{"formula": "hydroxylated wurtzite ZnO(0001), with 5.6 bridging OH per nm²", "case": "surface Zn atom (bonded to 3 O, and to Cl of the adsorbate; 1.3 Å below the adsorbate-free surface's top heavy atom) beside the adsorbed product of the step O-H* + GaCl3 → O-GaCl2* + HCl, coverage 0.92 per nm²", "xc": "r2SCAN ΔSCF on r2SCAN+rVV10 geometries", "remark": "its lab check passed, but had no case like this; the slab has an unscreened polarization field; the slab's own field lowers the top's lines by roughly 0.2 eV against the substrate's; its calibration, in a metal, may not carry over; the product may have lower forms", "core-level Zn 2p3/2 binding energy (from the vacuum level of the adsorbate-free surface, calibrated to one measured line) [eV]": 1024.73}